Simulation summary

Sc2TeSe (R-3m) (keeping the Bi2TeSe lattice) was studied in optB88-vdW, where its near-Fermi-level density of states (DOS, window half-width ≈ 0.2 eV) equals 1.170 states/eV per atom. Within LDA (VWN), MoNi2Sn (Fm-3m) is found to have a near-Fermi-level density of states (DOS, window half-width ≈ 0.2 eV) of 1.304 states/eV per atom, a Fermi velocity averaged over the Fermi surface of 2.217 10⁵ m/s, a near-E_F spin polarization of 20.07 % and a largest on-site spin moment of 0.401 μ_B. NiMn (R-3m) was studied in DFT (PBEsol) (remark: doubtful), where its near-Fermi-level density of states (DOS, window half-width ≈ 0.2 eV) equals 1.670 states/eV per atom and its Fermi velocity averaged over the Fermi surface equals 2.763 10⁵ m/s. Within r2SCAN meta-GGA, D022 TiAl3 (pressure: 6 GPa) is found to have a near-Fermi-level density of states (DOS, window half-width ≈ 0.2 eV) of 0.384 states/eV per atom and a Fermi velocity averaged over the Fermi surface of 5.144 10⁵ m/s. Ni4Al2BiSb (Pm) was studied in DFT-LDA, where its near-Fermi-level density of states (DOS, window half-width ≈ 0.2 eV) equals 0.400 states/eV per atom. SnZn3Se4 (P4/mmm) (keeping the SnZn3S4 lattice) was studied in LAK (remark: doubtful), where its near-Fermi-level density of states (DOS, window half-width ≈ 0.2 eV) equals 0.183 states/eV per atom. CrMoB8 (C2/m) (+2% biaxial strain in the (010) plane) was studied in r2SCAN+rVV10, where its near-Fermi-level density of states (DOS, window half-width ≈ 0.2 eV) equals 0.079 states/eV per atom. Within DFT (PBEsol), HfNb3N4 (R-3m) (pressure: 8 GPa) is found to have a near-Fermi-level density of states (DOS, window half-width ≈ 0.2 eV) of 0.382 states/eV per atom. Within DFT (PBE), Pb2TiCrO6 (P4/mmm) (keeping the Ca2TiCrO6 lattice) is found to have a near-Fermi-level density of states (DOS, window half-width ≈ 0.2 eV) of 0.287 states/eV per atom, a near-E_F spin polarization of 99.75 % and a largest on-site spin moment of 1.905 μ_B. Within DFT (PBE), Fe2Pt3Pd3 (P4mm) is found to have a near-Fermi-level density of states (DOS, window half-width ≈ 0.2 eV) of 0.969 states/eV per atom, a near-E_F spin polarization of -40.09 % and a largest on-site spin moment of 3.301 μ_B. ZrHfMn (Imma) was studied in r2SCAN+rVV10, where its near-Fermi-level density of states (DOS, window half-width ≈ 0.2 eV) equals 0.878 states/eV per atom. InBPAs (Pmm2) was studied in r2SCAN+D3(BJ) (remark: doubtful), where its near-Fermi-level density of states (DOS, window half-width ≈ 0.2 eV) equals 0.035 states/eV per atom. TiCrN (P3m1) was studied in r2SCAN meta-GGA (remark: doubtful: the average over energy may be far from the value at the Fermi level itself, and can even change the other way), where its near-Fermi-level density of states (DOS, window half-width ≈ 0.2 eV) equals 0.432 states/eV per atom. NaGaZr2O6 (P4/mmm) was studied in revPBE, where its near-Fermi-level density of states (DOS, window half-width ≈ 0.2 eV) equals 0.483 states/eV per atom. Within DFT (PBEsol), AgInSn2 (P-3m1) is found to have a near-Fermi-level density of states (DOS, window half-width ≈ 0.2 eV) of 0.394 states/eV per atom and a Fermi velocity averaged over the Fermi surface of 8.932 10⁵ m/s. Pd4GeSi3 (Pm) was studied in DFT (PBEsol), where its near-Fermi-level density of states (DOS, window half-width ≈ 0.2 eV) equals 0.238 states/eV per atom. Within DFT-LDA, Mn2As (P4/nmm) (nonmagnetic calculation) is found to have a near-Fermi-level density of states (DOS, window half-width ≈ 0.2 eV) of 1.139 states/eV per atom. Within DFT (PBE), LiBTe2 (R3m) is found to have a near-Fermi-level density of states (DOS, window half-width ≈ 0.2 eV) of 0.303 states/eV per atom and a Fermi velocity averaged over the Fermi surface of 3.374 10⁵ m/s. Within DFT-LDA, HfZrIr6B (P4mm) is found to have a near-Fermi-level density of states (DOS, window half-width ≈ 0.2 eV) of 0.405 states/eV per atom. perovskite Ti3AlC was studied in DFT-LDA, where its near-Fermi-level density of states (DOS, window half-width ≈ 0.2 eV) equals 0.560 states/eV per atom. Within r2SCAN meta-GGA, Ru7Co (P4/mmm) (under uniaxial strain of +1.6% in the [001] direction, other dimensions fixed) is found to have a near-Fermi-level density of states (DOS, window half-width ≈ 0.2 eV) of 1.115 states/eV per atom, a ΔE vs. the undeformed cell of 5.211 meV per atom and a stress along the uniaxial loading direction (positive for tension) of 7.768 GPa. Hf2ZrTi2N5 (R3m) was studied in r2SCAN meta-GGA, where its near-Fermi-level density of states (DOS, window half-width ≈ 0.2 eV) equals 0.326 states/eV per atom. Within DFT-LDA, Se (Pbam) is found to have a near-Fermi-level density of states (DOS, window half-width ≈ 0.2 eV) of 0.486 states/eV per atom and an energy per atom referenced to the P3121 structure of 67.63 meV per atom. Within PBE+D3(BJ), ZrTiSe4 (P-3m1) is found to have a near-Fermi-level density of states (DOS, window half-width ≈ 0.2 eV) of 0.227 states/eV per atom, a G_VRH of 28.44 GPa, a Young's modulus (Voigt–Reuss–Hill average) of 68.79 GPa, an elastic stiffness c11 of 108.5 GPa, an elastic stiffness c12 of 21.96 GPa and an elastic stiffness c13 of 13.40 GPa. Within r2SCAN+D3(BJ), BiSbS3 (Immm) (remark: doubtful) is found to have a near-Fermi-level density of states (DOS, window half-width ≈ 0.2 eV) of 0.324 states/eV per atom. Within WC, NbTaN2 (P-6m2) (keeping the NbVN2 lattice) is found to have a near-Fermi-level density of states (DOS, window half-width ≈ 0.2 eV) of 0.102 states/eV per atom. Within r2SCAN meta-GGA, a sheet of Nb2SeTe3 (+1.6% uniaxial strain along a shortest lattice vector, other dimensions held) is found to have a near-Fermi-level density of states (DOS, window half-width ≈ 0.2 eV) of 0.690 states/eV per atom, a ΔE vs. the undeformed cell of 1.964 meV per atom and a σ_2D (uniaxial, tensile positive) of 1.219 N/m. Cd4SSe3 (Pmm2) was studied in optB88-vdW (remark: doubtful), where its near-Fermi-level density of states (DOS, window half-width ≈ 0.2 eV) equals 0.041 states/eV per atom. AgInO2 (R3m) was studied in DFT (PBE) (remark: doubtful), where its near-Fermi-level density of states (DOS, window half-width ≈ 0.2 eV) equals 0.036 states/eV per atom. Within PBE+D3(BJ), SnTaS2Se2 (P3m1) is found to have a near-Fermi-level density of states (DOS, window half-width ≈ 0.2 eV) of 0.466 states/eV per atom. Ag (R-3m) (uniaxially strained by -3% along [1-100]) was studied in DFT-LDA, where its near-Fermi-level density of states (DOS, window half-width ≈ 0.2 eV) equals 0.280 states/eV per atom, its Fermi velocity averaged over the Fermi surface equals 13.20 10⁵ m/s and its stress along the uniaxial loading direction (positive for tension) equals -3.488 GPa. Within DFT-LDA, CoNi3GeSi3 (Pm) (+1.2% (001) biaxial strain) is found to have a near-Fermi-level density of states (DOS, window half-width ≈ 0.2 eV) of 0.270 states/eV per atom, a ΔE vs. the undeformed cell of 3.259 meV per atom and an average in-plane stress (tensile positive) of 3.663 GPa.